With r2SCAN+rVV10, we obtain for orthorhombic BaPd₂Sn intermetallic in Pmmn a plasma frequency along a of 5.40 eV, a plasma frequency along b of 4.61 eV, a plasma frequency along c of 0.92 eV and a highest plasma frequency of any direction of 5.40 eV. Calculations on rhombohedral calcium selenide (Ca₄Se₃) in R3̄m with r2SCAN+rVV10 yield a plasma frequency along a of 1.23 eV, a plasma frequency along b of 1.23 eV, a plasma frequency along c of 0.59 eV and a highest plasma frequency of any direction of 1.23 eV. With r2SCAN+rVV10, we obtain for InSnBi in Pnma a plasma frequency along a of 5.90 eV, a plasma frequency along b of 6.67 eV, a plasma frequency along c of 5.40 eV and a highest plasma frequency of any direction of 6.67 eV. Calculations on orthorhombic MgCu₂ intermetallic in Cmcm with r2SCAN+rVV10 yield a plasma frequency along a of 8.22 eV, a plasma frequency along b of 7.37 eV, a plasma frequency along c of 7.69 eV and a highest plasma frequency of any direction of 8.22 eV. With r2SCAN+rVV10, we obtain for cubic calcium sulfide (Ca₄S₃) in I4̄3d a plasma frequency along a of 1.58 eV, a plasma frequency along b of 1.58 eV, a plasma frequency along c of 1.58 eV and a highest plasma frequency of any direction of 1.58 eV. Calculations on Sr2Pd in Pnma with r2SCAN+rVV10 yield a plasma frequency along a of 2.10 eV, a plasma frequency along b of 1.95 eV, a plasma frequency along c of 2.33 eV and a highest plasma frequency of any direction of 2.33 eV. With r2SCAN+rVV10, we obtain for rhombohedral La₄Sb₃S in R3̄m a plasma frequency along a of 2.86 eV, a plasma frequency along b of 2.86 eV, a plasma frequency along c of 1.85 eV and a highest plasma frequency of any direction of 2.86 eV. Calculations on rhombohedral potassium tantalum oxide (K₂Ta₁₅O₃₂) in R3̄ with r²SCAN yield a plasma frequency along a of 0.47 eV, a plasma frequency along b of 0.47 eV and a plasma frequency along c of 0.05 eV. Calculations on ZrTa2N in P4/nmm with r2SCAN+rVV10 yield a plasma frequency along a of 4.95 eV, a plasma frequency along b of 4.95 eV, a plasma frequency along c of 3.85 eV and a highest plasma frequency of any direction of 4.95 eV. With r2SCAN+rVV10, we obtain for Ge2Se3 in R-3m a plasma frequency along a of 4.19 eV, a plasma frequency along b of 4.19 eV, a plasma frequency along c of 2.79 eV and a highest plasma frequency of any direction of 4.19 eV. Calculations on orthorhombic Sr₂Au₂Sn intermetallic in Immm with r2SCAN+rVV10 yield a plasma frequency along a of 3.99 eV, a plasma frequency along b of 4.55 eV, a plasma frequency along c of 1.87 eV and a highest plasma frequency of any direction of 4.55 eV. With r2SCAN+rVV10, we obtain for trigonal InGe₂SbTe₅ in P3m1 a plasma frequency along a of 1.63 eV, a plasma frequency along b of 1.63 eV, a plasma frequency along c of 1.48 eV and a highest plasma frequency of any direction of 1.63 eV. Calculations on Ag2Cl3 in R-3c with r2SCAN+rVV10 yield a plasma frequency along a of 1.79 eV, a plasma frequency along b of 1.79 eV, a plasma frequency along c of 1.91 eV and a highest plasma frequency of any direction of 1.91 eV. With r2SCAN+rVV10, we obtain for CoIn4 in P4/mmm a plasma frequency along a of 5.52 eV, a plasma frequency along b of 5.52 eV, a plasma frequency along c of 3.92 eV and a highest plasma frequency of any direction of 5.52 eV. With r²SCAN, we obtain for Ba3Nb2S7 in I4/mmm a plasma frequency along a of 3.60 eV, a plasma frequency along b of 3.60 eV and a plasma frequency along c of 0.38 eV. With r2SCAN+rVV10, we obtain for monoclinic potassium tantalum telluride (KTa₂Te₄) in C2/m a plasma frequency along a of 1.07 eV, a plasma frequency along b of 2.39 eV, a plasma frequency along c of 1.22 eV and a highest plasma frequency of any direction of 2.39 eV.